Computed values

At the r²SCAN+rVV10 level, Cs2RbAs in P63/mmc shows an average frequency weighted by the Cs partial VDOS of 49 cm⁻¹, an average frequency weighted by the Rb partial VDOS of 63 cm⁻¹ and an average frequency weighted by the As partial VDOS of 82 cm⁻¹.
According to r²SCAN+rVV10, cubic Cs2AgInCl6 has an average frequency weighted by the Cs partial VDOS of 53 cm⁻¹, an average frequency weighted by the Ag partial VDOS of 79 cm⁻¹, an average frequency weighted by the In partial VDOS of 135 cm⁻¹ and an average frequency weighted by the Cl partial VDOS of 143 cm⁻¹.
According to r²SCAN+rVV10, RbNbOBr4 in C2 has an average frequency weighted by the Rb partial VDOS of 74 cm⁻¹, an average frequency weighted by the Nb partial VDOS of 211 cm⁻¹, an average frequency weighted by the O partial VDOS of 428 cm⁻¹ and an average frequency weighted by the Br partial VDOS of 109 cm⁻¹.
According to r²SCAN, TaPtGa in F-43m has an average frequency weighted by the Ta partial VDOS of 151 cm⁻¹, an average frequency weighted by the Pt partial VDOS of 144 cm⁻¹ and an average frequency weighted by the Ga partial VDOS of 182 cm⁻¹.
According to r²SCAN+rVV10, CdIn4As4S in R3m has an average frequency weighted by the Cd partial VDOS of 93 cm⁻¹, an average frequency weighted by the In partial VDOS of 123 cm⁻¹, an average frequency weighted by the As partial VDOS of 173 cm⁻¹ and an average frequency weighted by the S partial VDOS of 230 cm⁻¹.
At the r²SCAN level, Ba2Ca2Cu3HgO8 in P4/mmm shows a ⟨ωph⟩ of 264 cm⁻¹, a Debye temperature from the mean phonon frequency of 507 K, a width of the largest phonon bandgap of 0 cm⁻¹, an E_ZPE of 49.1 meV/atom and a gravimetric heat capacity at constant volume (298 K) of 0.389 J g⁻¹ K⁻¹.
At the r²SCAN level, Mg3MoO6 in R3 shows an average frequency weighted by the Mg partial VDOS of 319 cm⁻¹, an average frequency weighted by the Mo partial VDOS of 267 cm⁻¹ and an average frequency weighted by the O partial VDOS of 453 cm⁻¹.
According to r²SCAN, MgAs2O6 in P-31m has an average frequency weighted by the Mg partial VDOS of 271 cm⁻¹, an average frequency weighted by the As partial VDOS of 327 cm⁻¹ and an average frequency weighted by the O partial VDOS of 532 cm⁻¹.
At the r²SCAN level, KYbSiS4 in P21 shows a ⟨ωph⟩ of 216 cm⁻¹, a Debye temperature from the mean phonon frequency of 415 K, a width of the largest phonon bandgap of 120 cm⁻¹, an E_ZPE of 40.2 meV/atom and a gravimetric heat capacity at constant volume (298 K) of 0.421 J g⁻¹ K⁻¹.
At the r²SCAN+rVV10 level, C6H8CdN10O2 in Fdd2 shows an average frequency weighted by the Cd partial VDOS of 121 cm⁻¹, an average frequency weighted by the C partial VDOS of 889 cm⁻¹, an average frequency weighted by the O partial VDOS of 490 cm⁻¹, an average frequency weighted by the N partial VDOS of 725 cm⁻¹ and an average frequency weighted by the H partial VDOS of 1641 cm⁻¹.
At the r²SCAN level, 3C-GaP shows an average frequency weighted by the Ga partial VDOS of 181 cm⁻¹ and an average frequency weighted by the P partial VDOS of 322 cm⁻¹.
In the lab, HgSe (F-43m) shows a Debye temperature of 151 K. At the r²SCAN+rVV10 level, zinc-blende HgSe shows a ⟨ωph⟩ of 101 cm⁻¹, a Debye temperature from the mean phonon frequency of 193 K, a width of the largest phonon bandgap of 24 cm⁻¹, an E_ZPE of 18.7 meV/atom and a gravimetric heat capacity at constant volume (298 K) of 0.174 J g⁻¹ K⁻¹.